Compound & Case & Theory & Remark & ¹⁷O quadrupole coupling constant (C_Q) [MHz] \\
\hline
InGaZnO₄ (amorphous, low density, 5.24 g/cm³) & O atom (bonded to 2 In and 2 Zn; 2.97 Å from the defect) at an O vacancy holding one H (charge +1; as H on metal; the missing O was bonded to 2 In and 1 Ga; nearest metals In at 2.0 Å, Ga at 2.0 Å, In at 2.1 Å, Ga at 3.0 Å and In at 3.5 Å) & LAK on r2SCAN geometries & such values missed their lab check; a learned potential made the glass & 2.81 \\